First-principles data

RPBE-D3//r2SCAN+rVV10 predicts that acetic acid adsorbed on amorphous SiO2 with 2.1 OSiMe3 and 2.1 OH per nm² (0.69 intact molecules per nm²) (remark: not checked against measurements; one small patch, and a learned potential made the glass; the surface is metastable, as it has a lower form; at best metastable, as a reacted form is lower in r2SCAN+rVV10) has an adsorption energy, defined as E(adsorbate/surface) − E(surface) − E(free adsorbate) of -0.60 eV.